Crystal & Symmetry & System & Functional & Remark & Surface energy per unit area [J m⁻²] & expt. \\
\hline
CuV$_3$ (0 1 0) & No. 65 & 9.7 Å thin film & r²SCAN+D3(BJ) & - & 3.05 & - \\
Sr4CaO5 & I4/m & (110) surface, 5.6 Å film & rigid-ion Morse (force field) & - & 0.93 & - \\
MnRhSb & F-43m & (110) surface, 10.6 Å film & SevenNet-0 (machine-learned potential) & - & 1.26 & - \\
In$_3$Ir$_2$Mg$_3$Rh (10-10) & No. 189 & 19.9 Å thin film & SevenNet-0 (machine-learned potential) & - & 1.06 & - \\
Ni$_4$Sn$_2$YZn (11-20) & No. 166 & 10.5 Å thin film & HSE06 & doubtful: it includes the strain energy of another functional's geometry & 1.33 & - \\
C$_5$Ta$_3$Zr$_2$ (0 0 1) & No. 139 & 11.3 Å thin film & PBEsol & - & 1.77 & - \\
Fe$_2$MnNi$_3$ (1 1 0) & No. 38 & 7.4 Å thin film & PBEsol & - & 2.71 & - \\
HfZn8 & I4/mmm & (100) surface, 8.3 Å film & r²SCAN+SOC & - & 1.05 & - \\
Ni$_2$P$_2$Tm (1 0 0) & No. 139 & 3.8 Å thin film & vdW-DF-cx+U+SOC & doubtful: it includes the strain energy of another functional's geometry & 1.62 & - \\
Al$_3$Pd$_2$Sc$_3$Si (10-10) & No. 189 & 12.2 Å thin film & PET-MAD-S 1.6 (machine-learned potential) & - & 1.65 & - \\
PdRh$_5$ (1 1 0) & No. 123 & 7.6 Å thin film & PET-MAD-S 1.6 (machine-learned potential) & - & 2.46 & - \\
Ag$_2$BInS$_4$ (1 0 0) & No. 82 & 13.9 Å thin film & HSE06 & - & 0.60 & - \\
Ag$_3$In (1 0 0) & No. 59 & 9.4 Å thin film & r²SCAN+rVV10 & doubtful: it includes the strain energy of another functional's geometry & 1.03 & - \\
ScNbSi & I4/mmm & (100) surface, 7.7 Å film & PBEsol & - & 2.09 & - \\
fcc Ag (3 1 1) & - & 7.3 Å thin film & r2SCAN & - & 1.05 & Ag (Fm-3m): mean surface energy = 1.14 J/m² \\
Rh2Pd & I4/mmm & (100) surface, 4.0 Å film & r²SCAN+SOC & - & 2.25 & - \\
BaHfS$_3$ (10-10) & No. 167 & 6.1 Å thin film & PBEsol & - & 0.72 & - \\
BaSiTe3 & P-1 & (010) surface, 7.7 Å film & HSE12 & doubtful: it includes the strain energy of another functional's geometry & 0.20 & - \\
Hg$_3$STe$_2$ (1 0 0) & No. 44 & 6.7 Å thin film & PBEsol & - & 0.20 & - \\
Cu$_7$GaSi$_2$ (1 0 0) & No. 139 & 4.0 Å thin film & r²SCAN+SOC & doubtful: it includes the strain energy of another functional's geometry & 1.06 & - \\
BaPt$_2$Zn$_2$ (1 0 0) & No. 139 & 10.8 Å thin film & HSE12s & doubtful: it includes the strain energy of another functional's geometry & 0.88 & - \\
Ni$_8$V (1 0 0) & No. 139 & 11.1 Å thin film & MACE-MPA-0 (machine-learned potential) & - & 2.75 & - \\
O$_6$SbSr$_2$Y (11-20) & No. 148 & 8.8 Å thin film & vdW-DF2 & doubtful: it includes the strain energy of another functional's geometry & 1.21 & - \\
AuCaZn$_3$ (1 1 0) & No. 63 & 15.3 Å thin film & PBEsol & - & 0.86 & - \\